When trigonal InRbAsH (P3m1, no. 156) is calculated with evGW@r²SCAN, the theoretical energy band gap is 1.78 eV.